HSE06 with spin–orbit coupling gives GaP₀.₃₁₂₅As₀.₆₈₇₅/AlP₀.₄₃₇₅As₀.₅₆₂₅ on AlAs₀.₆₂₅P₀.₃₇₅(001) an electron barrier from the first layer into the second of -0.335 eV, a hole barrier from the first layer into the second of 0.653 eV, a calculated first layer's gap of 1.70 eV and a calculated second layer's gap of 2.02 eV. HSE06 with spin–orbit coupling gives In0.375Ga0.625As0.4375Sb0.5625/In0.5Al0.5As0.9375Sb0.0625 on InAs0.9375Sb0.0625(001) an electron barrier from the first layer into the second of 0.168 eV, a hole barrier from the first layer into the second of 0.431 eV, a calculated first layer's gap of 0.276 eV and a calculated second layer's gap of 0.874 eV. HSE06 with spin–orbit coupling predicts that In0.1875Al0.125Ga0.6875As0.375P0.625/Al0.625Ga0.375As0.8125P0.1875 on GaAs(001) has an electron barrier from the first layer into the second of -0.0360 eV, a hole barrier from the first layer into the second of 0.140 eV, a calculated first layer's gap of 1.82 eV and a calculated second layer's gap of 1.92 eV. HSE06 with spin–orbit coupling gives Ga₀.₂₅In₀.₇₅Sb/InAs₀.₁₂₅P₀.₀₆₂₅Sb₀.₈₁₂₅ on In₀.₅Al₀.₅Sb(001) (remark: a layer has next to no gap) an electron barrier from the first layer into the second of -0.144 eV, a hole barrier from the first layer into the second of 0.0837 eV, a calculated first layer's gap of 0.106 eV and a calculated second layer's gap of 0.0458 eV. HSE06 with spin–orbit coupling predicts that GaSb₀.₈₇₅As₀.₁₂₅/Al₀.₈₇₅Ga₀.₁₂₅As₀.₁₂₅Sb₀.₈₇₅ on AlAs₀.₂₅Sb₀.₇₅(001) has an electron barrier from the first layer into the second of 0.434 eV, a hole barrier from the first layer into the second of 0.371 eV, a calculated first layer's gap of 0.581 eV and a calculated second layer's gap of 1.39 eV. HSE06 with spin–orbit coupling gives MgS/MgSe on MgS₀.₇₅Te₀.₂₅(001) an electron barrier from the first layer into the second of -0.169 eV, a hole barrier from the first layer into the second of -0.613 eV, a calculated first layer's gap of 4.32 eV and a calculated second layer's gap of 3.53 eV. HSE06 with spin–orbit coupling gives Ga₀.₄₃₇₅In₀.₅₆₂₅As/Al₀.₂₅In₀.₇₅As on InP(001) an electron barrier from the first layer into the second of 0.199 eV, a hole barrier from the first layer into the second of 0.0787 eV, a calculated first layer's gap of 0.601 eV and a calculated second layer's gap of 0.878 eV. HSE06 with spin–orbit coupling predicts that InAs/Ga₀.₈₁₂₅Al₀.₁₈₇₅Sb on GaSb(001) has an electron barrier from the first layer into the second of 1.02 eV, a hole barrier from the first layer into the second of -0.487 eV, a calculated first layer's gap of 0.263 eV and a calculated second layer's gap of 0.800 eV. HSE06 with spin–orbit coupling gives GaP/Al0.0625Ga0.9375As0.25P0.75 on GaP(110) an electron barrier from the first layer into the second of -0.0752 eV, a hole barrier from the first layer into the second of -0.195 eV, a calculated first layer's gap of 2.22 eV and a calculated second layer's gap of 1.95 eV. HSE06 with spin–orbit coupling predicts that GaAs/In₀.₁₈₇₅Ga₀.₈₁₂₅As₀.₆₂₅P₀.₃₇₅ on GaAs(001) has an electron barrier from the first layer into the second of 0.0252 eV, a hole barrier from the first layer into the second of 0.131 eV, a calculated first layer's gap of 1.30 eV and a calculated second layer's gap of 1.46 eV. HSE06 with spin–orbit coupling gives InAs/In0.8125Al0.125Ga0.0625As on InP(001) an electron barrier from the first layer into the second of 0.192 eV, a hole barrier from the first layer into the second of 0.125 eV, a calculated first layer's gap of 0.319 eV and a calculated second layer's gap of 0.635 eV. HSE06 with spin–orbit coupling gives Al₀.₇₅In₀.₂₅P/GaP on GaAs₀.₅₆₂₅P₀.₄₃₇₅(001) an electron barrier from the first layer into the second of 0.165 eV, a hole barrier from the first layer into the second of -0.494 eV, a calculated first layer's gap of 2.20 eV and a calculated second layer's gap of 1.87 eV. HSE06 with spin–orbit coupling predicts that In₀.₈₁₂₅Ga₀.₁₈₇₅As₀.₅P₀.₅/In₀.₄₃₇₅Al₀.₁₈₇₅Ga₀.₃₇₅As on InP(001) has an electron barrier from the first layer into the second of 0.0784 eV, a hole barrier from the first layer into the second of -0.0986 eV, a calculated first layer's gap of 0.938 eV and a calculated second layer's gap of 0.918 eV. HSE06 with spin–orbit coupling gives Ga₀.₃₁₂₅Al₀.₆₈₇₅As/GaAs on GaAs(001) an electron barrier from the first layer into the second of -0.252 eV, a hole barrier from the first layer into the second of -0.398 eV, a calculated first layer's gap of 1.95 eV and a calculated second layer's gap of 1.30 eV. a dielectric-dependent hybrid with spin–orbit coupling gives PbTiO₃/CaHfO₃ on AgNbO₃(001) (remark: this method failed a lab check: barrier for electrons) an electron barrier from the first layer into the second of 2.87 eV. HSE06 with spin–orbit coupling predicts that In₀.₃₁₂₅Ga₀.₆₈₇₅As₀.₇₅P₀.₂₅/Al₀.₂₅Ga₀.₇₅As₀.₈₁₂₅P₀.₁₈₇₅ on GaAs(001) has an electron barrier from the first layer into the second of 0.416 eV, a hole barrier from the first layer into the second of 0.189 eV, a calculated first layer's gap of 1.16 eV and a calculated second layer's gap of 1.77 eV. HSE06 with spin–orbit coupling gives Al₀.₂₅In₀.₇₅P/Al₀.₆₈₇₅In₀.₃₁₂₅As on In₀.₁₈₇₅Ga₀.₈₁₂₅As(001) an electron barrier from the first layer into the second of 0.172 eV, a hole barrier from the first layer into the second of -0.272 eV, a calculated first layer's gap of 1.98 eV and a calculated second layer's gap of 1.88 eV. HSE06 with spin–orbit coupling predicts that In₀.₆₂₅Ga₀.₃₇₅As₀.₀₆₂₅P₀.₉₃₇₅/In₀.₄₃₇₅Al₀.₃₇₅Ga₀.₁₈₇₅As on In₀.₃₇₅Al₀.₆₂₅As(001) has an electron barrier from the first layer into the second of 0.0161 eV, a hole barrier from the first layer into the second of -0.167 eV, a calculated first layer's gap of 1.43 eV and a calculated second layer's gap of 1.28 eV. HSE06 with spin–orbit coupling predicts that InSb₀.₅₆₂₅As₀.₄₃₇₅/InSb on In₀.₅₆₂₅Al₀.₄₃₇₅Sb(001) (remark: a layer has next to no gap) has an electron barrier from the first layer into the second of 0.412 eV, a hole barrier from the first layer into the second of -0.270 eV, a calculated first layer's gap of -0.0284 eV and a calculated second layer's gap of 0.114 eV. HSE06 with spin–orbit coupling predicts that AlAs/AlP on AlAs0.3125P0.6875(110) has an electron barrier from the first layer into the second of -0.109 eV, a hole barrier from the first layer into the second of 0.655 eV, a calculated first layer's gap of 1.64 eV and a calculated second layer's gap of 2.19 eV. a dielectric-dependent hybrid with spin–orbit coupling gives BiSc0.75Al0.25O3/AgSb0.75Nb0.25O3 on BiSc0.75Al0.25O3(001) (remark: this method failed a lab check: barrier for electrons) an electron barrier from the first layer into the second of -1.58 eV. HSE06 with spin–orbit coupling predicts that Ge0.875Si0.125/Ge0.75Si0.25 on Ge0.75Si0.25(110) has an electron barrier from the first layer into the second of -0.0143 eV, a hole barrier from the first layer into the second of 0.130 eV, a calculated first layer's gap of 0.826 eV and a calculated second layer's gap of 0.943 eV. HSE06 with spin–orbit coupling predicts that GaAs/AlP₀.₆₂₅As₀.₃₇₅ on GaAs(001) has an electron barrier from the first layer into the second of -0.186 eV, a hole barrier from the first layer into the second of 0.778 eV, a calculated first layer's gap of 1.30 eV and a calculated second layer's gap of 1.90 eV. a dielectric-dependent hybrid with spin–orbit coupling gives β-Ga₁.₂₅Al₀.₇₅O₃/β-AlGaO₃ on β-AlGaO₃(001) an electron barrier from the first layer into the second of 0.281 eV, a calculated first layer's gap of 5.99 eV and a calculated second layer's gap of 6.35 eV. HSE06 with spin–orbit coupling gives Ge₀.₁₅₆₂₅Si₀.₈₄₃₇₅/Ge on Si(001) an electron barrier from the first layer into the second of 0.349 eV, a hole barrier from the first layer into the second of -0.895 eV, a calculated first layer's gap of 1.00 eV and a calculated second layer's gap of 0.455 eV. HSE06 with spin–orbit coupling gives In₀.₈₁₂₅Al₀.₁₈₇₅As₀.₅P₀.₅/Zn₀.₅₆₂₅Hg₀.₄₃₇₅Se on MgSe(110) (remark: this method failed a lab check: barrier for electrons) an electron barrier from the first layer into the second of -0.513 eV. a dielectric-dependent hybrid with spin–orbit coupling predicts that β-In0.5Al0.5GaO3/β-Ga1.75Al0.25O3 on β-Ga1.75Al0.25O3(010) has an electron barrier from the first layer into the second of 0.392 eV, a calculated first layer's gap of 4.69 eV and a calculated second layer's gap of 5.31 eV. HSE06 with spin–orbit coupling predicts that GaAs/Al₀.₈₇₅Ga₀.₁₂₅As₀.₈₇₅Sb₀.₁₂₅ on GaAs(001) has an electron barrier from the first layer into the second of 0.0809 eV, a hole barrier from the first layer into the second of 0.236 eV, a calculated first layer's gap of 1.30 eV and a calculated second layer's gap of 1.62 eV. a dielectric-dependent hybrid with spin–orbit coupling predicts that β-Ga₂O₃/β-AlGaO₃ on β-AlGaO₃(010) has an electron barrier from the first layer into the second of 1.15 eV, a calculated first layer's gap of 5.23 eV and a calculated second layer's gap of 6.41 eV. HSE06 with spin–orbit coupling gives Si0.375Ge0.625/Si0.875Sn0.125 on Si0.375Ge0.625(001) an electron barrier from the first layer into the second of -0.278 eV, a hole barrier from the first layer into the second of 0.170 eV, a calculated first layer's gap of 0.938 eV and a calculated second layer's gap of 0.830 eV. HSE06 with spin–orbit coupling gives InP/InP0.6875Sb0.3125 on InP(001) an electron barrier from the first layer into the second of -0.0310 eV and a calculated first layer's gap of 1.38 eV. HSE06 with spin–orbit coupling gives GaSb₀.₀₆₂₅As₀.₉₃₇₅/AlAs on GaAs₀.₉₃₇₅P₀.₀₆₂₅(001) an electron barrier from the first layer into the second of 0.101 eV, a hole barrier from the first layer into the second of 0.706 eV, a calculated first layer's gap of 1.14 eV and a calculated second layer's gap of 1.95 eV.